Computed values

compound; case; functional; remark; smallest-magnitude principal value of the ¹⁷⁷Hf hyperfine tensor [MHz]; principal component of A(¹⁷⁷Hf) with the second-largest magnitude [MHz]; largest-magnitude principal value of the ¹⁷⁷Hf hyperfine tensor [MHz]
baddeleyite-type HfO₂; complex of a Sc dopant on a Hf site and a Lu dopant on a Hf site, charge -1, spin 1/2, about C1 symmetry, nucleus: Hf with 7 O at 2.03 to 2.27 Å, 3.87 Å from the atom with the most spin; HSE06 hybrid DFT; "this charge is never the stable one; the isotropic part lacks core polarization"; -2.09; -2.19; -2.21